r2SCAN-D4//ωB97X-D3(BJ) gives gaseous GeCl2I2 (name: dichlorodiiodogermane) (remark: not checked against measurements; probably a little low, as the bonds to iodine come out too short) an E(neutral) − E(anion) with both at the neutral equilibrium geometry of 1.52 eV and a vertical detachment energy of the anion of 3.34 eV.

r2SCAN+rVV10 gives one Ar atom in boron-doped amorphous silica (4 B per 15 Si, Si30B8O72 supercell) (at the saddle point of the bottleneck found in one amorphous cell, encircled by 7 Si, 1 B and 8 O atoms, centered 1.94 Å from the closest unperturbed network atom, Ar and O making the closest contact at 2.65 Å) (remark: the glass is a bond-switching model) a Bader effective charge of argon of -0.01 e, a Δr_max of the host atoms of 0.73 Å and a glass strain energy of 0.75 eV.

HSE06 (partly with r2SCAN force constants) + T-matrix gives Ga-site In in GaN (zero net charge) (remark: not checked against measurements) a phonon-scattering resonance frequency f_res of 3.6 THz.

HSE06 on r2SCAN geometries predicts that an O atom (bonded to 1 In and 2 Ga; 3.13 Å from the defect) at an O vacancy holding two H (charge 0; as two H on metals; the missing O was bonded to 3 In and 1 Ga; nearest metals Ga at 1.9 Å, In at 2.3 Å, In at 2.4 Å, In at 2.8 Å and In at 3.6 Å) in underdense amorphous InGaZnO4 of density 5.53 g/cm³ (remark: such values missed their lab check; a learned potential made the glass; includes a lasting rearrangement of the glass) has a C_Q(¹⁷O) of 4.45 MHz.